Computed values

## (121) Y3Cu4Si4 surface in Immm, orthorhombic
DFT-r2SCAN results
meta-GGA (r2SCAN) adsorption energy for *H: -0.51 eV
E_ads of CH3 (r2SCAN): 0.16 eV
E_ads(H) − E_ads(CH3) (r²SCAN): -0.68 eV